First-principles data

Q: What does rev-vdW-DF2//r²SCAN+rVV10 give for HfBr4 adsorbed on amorphous SiO2 with 4.1 Si-CH3 per nm² (coverage 0.69 per nm², intact) (remark: not checked against measurements; one small patch, and a learned potential made the glass)?
A: The ΔE$_{ads}$ (negative means binding) is -0.71 eV.